the gas-phase dissociation ZrCl2(NEt2)⁻ → ZrCl(NEt2) + Cl⁻ by ωB97M-V//ωB97X-D3(BJ) (remark: not checked against measurements; a ground state's spin is unsure) => dissociation energy at 0 K 2.70 eV
the gas-phase dissociation ZrF⁻ → Zr⁻ + F by ωB97M-V//ωB97X-D3(BJ) (remark: not checked against measurements; an atom's spin-orbit lowering may be too small) => dissociation energy at 0 K 6.85 eV